Computed values

orthorhombic NiTiSi [#62] / r²SCAN / bulk modulus B_0: 187 GPa
Fe2O5P [#109] / r²SCAN / energy by which FM order is favored over the best competing order: -85 meV per magnetic atom